Computed values

| formula | system | theory | remark | electric quadrupole coupling constant C_Q of the O-17 nucleus [MHz] |
|---|---|---|---|---|
| am-InGaZnO$_{4}$ | O atom (bonded to 2 In and 1 Ga; 3.06 Å from the defect) at interstitial H (charge +1; as a hydroxyl; nearest metals In at 2.4 Å, In at 2.6 Å, Ga at 2.9 Å, In at 3.0 Å and Ga at 3.1 Å) | HSE06 on r²SCAN geometries | such values missed their lab check; a learned potential made the glass | -4.12 |